{"compound": "ordered Rb0.5K0.5Te", "space_group": "P-62m, hexagonal", "method": "r²SCAN+rVV10", "EFG tensor eigenvalue V_zz for Rb [×10²¹ V/m²]": 0.32, "electric field gradient asymmetry η at the rubidium nucleus": 0.71, "unsigned quadrupole coupling constant (QCC) of Rb [MHz]": 1.02, "maximum rubidium nuclear quadrupole resonance (NQR) frequency [MHz]": 0.551, "EFG tensor eigenvalue V_zz for K [×10²¹ V/m²]": -0.028, "electric field gradient asymmetry η at the potassium nucleus": 0.79}
{"compound": "Y3Mg3RhCu2", "space_group": "P-62m", "method": "DFT (r2SCAN)", "Y 4d orbital occupancy per atom": 2.3, "occupied Y 4d band center relative to the Fermi level [eV]": -1.85, "Rh 4d orbital occupancy per atom": 8.8, "occupied Rh 4d band center relative to the Fermi level [eV]": -2.29, "Cu 3d orbital occupancy per atom": 9.7, "occupied Cu 3d band center relative to the Fermi level [eV]": -3.26}
{"compound": "RbScCr2O8", "space_group": "P-3m1", "method": "DFT (r2SCAN)", "band gap pressure coefficient [meV/GPa]": 5.4, "calculated derivative of the band gap with respect to ln V [eV]": -0.15, "calculated dE_g^dir/d ln V [eV]": -0.15, "bulk modulus (K) [GPa]": 28.2}
{"compound": "SmH2I", "space_group": "R-3m, rhombohedral", "method": "r²SCAN+rVV10", "mean Bader basin volume V_Bader of Sm [Å³]": 17.2, "mean Bader basin volume V_Bader of H [Å³]": 8.5, "mean Bader basin volume V_Bader of I [Å³]": 40.4}
{"compound": "MnSc3C3", "space_group": "Cmcm, orthorhombic", "method": "DFT (r2SCAN)", "Sc 3d orbital occupancy per atom": 1.7, "Mn 3d orbital occupancy per atom": 5.7, "occupied Mn 3d band center relative to the Fermi level [eV]": -2.80, "C 2p orbital occupancy per atom": 3.4, "occupied C 2p band center relative to the Fermi level [eV]": -2.86}
{"compound": "Zn2Au2Y3Si4", "space_group": "Immm, orthorhombic", "method": "DFT (r2SCAN)", "mean atomic volume [Å³ per atom]": 19}
{"compound": "Pd7Zn", "space_group": "I4/mmm", "method": "DFT (r2SCAN)", "L*": 85, "a* coordinate in CIELAB color space": 1, "colour coordinate b*": 3, "CIELAB chroma C*": 3}
{"compound": "Pd3Rh2Y", "space_group": "Cmmm, orthorhombic", "method": "DFT (r2SCAN)", "interband ε_2 at 0.5 eV": 85, "interband ε_2 at 0.75 eV": 55, "interband ε_2 at 1 eV": 44, "interband ε_2 at 1.25 eV": 36, "interband ε_2 at 1.5 eV": 29, "interband ε_2 at 2 eV": 22}
{"compound": "Ba6PN2F3", "space_group": "C2/m, monoclinic", "method": "r²SCAN+rVV10 shifted to the HSE06 gap", "calculated energy difference ΔE (absorption onset minus band gap) [eV]": 0.07, "energy at which direct absorption first reaches 10 per micrometre [eV]": 2.70, "direct optical absorption coefficient α at λ = 589 nm [per μm]": 4.7, "ideal solar cell efficiency for a 0.5 μm thick absorber with direct absorption only [%]": 23.3}
{"compound": "AuPd2Ti", "space_group": "P4/mmm, tetragonal", "method": "DFT (r2SCAN)", "orbital-resolved DOS at E_F for Ti 3d (eV⁻¹ per Ti atom)": 1.18, "orbital-resolved DOS at E_F for Pd 4d (eV⁻¹ per Pd atom)": 0.16, "orbital-resolved DOS at E_F for Au 5d (eV⁻¹ per Au atom)": 0.050}
{"compound": "Al4Sr", "space_group": "I4/mmm, tetragonal", "method": "DFT (r2SCAN)", "closest Al–Al contact distance [Å]": 2.62, "shortest Sr–Al bond length [Å]": 3.41}
{"compound": "LaNi3Ir2", "space_group": "P6/mmm", "method": "DFT (r2SCAN)", "closest Ni–Ni contact distance [Å]": 2.45, "shortest Ni–Ir bond length [Å]": 2.52, "shortest La–Ni bond length [Å]": 2.94}
{"compound": "C14H9Cl2NO", "space_group": "P21", "method": "hybrid DFT (HSE06)", "calculated band-gap energy [eV]": 4.6}
{"compound": "Ru3Rh", "space_group": "Pmm2", "method": "DFT (r2SCAN)", "density of states at the Fermi level [per eV per atom]": 0.86}
{"compound": "TaRu2Ge", "space_group": "I4/mmm, tetragonal", "method": "DFT (r2SCAN)", "interband ε_2 at 0.5 eV": 17, "interband ε_2 at 0.75 eV": 14, "interband ε_2 at 1 eV": 13, "interband ε_2 at 1.25 eV": 8.9, "interband ε_2 at 1.5 eV": 6.6, "interband ε_2 at 2 eV": 12}
{"compound": "C12H10Li2O6", "space_group": "C2/c, monoclinic", "method": "r²SCAN+rVV10", "density [g/cc]": 1.52}
{"compound": "Ti5NbC5", "space_group": "C2/m", "method": "DFT (r2SCAN)", "real dielectric function ε_1(633 nm)": 1.5, "Im(ε) at 633 nm": 17}
{"compound": "Li2InSbBr6", "space_group": "R-3", "method": "r²SCAN+rVV10 shifted to the HSE06 gap", "calculated energy difference ΔE (absorption onset minus band gap) [eV]": 0.11, "energy at which direct absorption first reaches 10 per micrometre [eV]": 3.03, "direct optical absorption coefficient α at λ = 589 nm [per μm]": 0.00, "ideal solar cell efficiency for a 0.5 μm thick absorber with direct absorption only [%]": 11.1}
{"compound": "UP2S7", "space_group": "Fddd", "method": "r²SCAN+rVV10", "calculated band-gap energy [eV]": 0.7}
{"compound": "CoSrP", "space_group": "P4/nmm, tetragonal", "method": "r²SCAN+rVV10", "orbital-resolved DOS at E_F for Sr 4d (eV⁻¹ per Sr atom)": 0.36, "orbital-resolved DOS at E_F for Co 3d (eV⁻¹ per Co atom)": 0.52, "orbital-resolved DOS at E_F for P 3p (eV⁻¹ per P atom)": 0.23}
{"compound": "Rh2TmSi2", "space_group": "I4/mmm, tetragonal", "method": "DFT (r2SCAN)", "shortest Rh–Si bond length [Å]": 2.38, "shortest Tm–Si bond length [Å]": 3.08}
{"compound": "Ta2RuB2", "space_group": "P4/mnc", "method": "DFT (r2SCAN)", "mean atomic volume [Å³ per atom]": 12}
{"compound": "Ba2PtCu3Sb4", "space_group": "P-4m2", "method": "DFT (r2SCAN)", "mean Bader basin volume V_Bader of Ba [Å³]": 25.8, "mean Bader basin volume V_Bader of Pt [Å³]": 25.0, "mean Bader basin volume V_Bader of Cu [Å³]": 16.6, "mean Bader basin volume V_Bader of Sb [Å³]": 28.0}
{"compound": "AlZn4Y5", "space_group": "P4/mmm, tetragonal", "method": "DFT (r2SCAN)", "volume-normalized absorption cross section of a small nanosphere in water (400–700 nm) [μm²/μm³]": 15, "volume-normalized absorption cross section of a small nanosphere in water (700–1350 nm) [μm²/μm³]": 5.1}